Computed values

Ga3AsSb2 [I-4m2, No. 119]; PET-OMat-S (machine-learned potential); atomic volume: 27.9 Å^3/atom
GeCSi6 [Pm, No. 6]; PET-OMAD-S (machine-learned potential); atomic volume: 17.5 Å^3/atom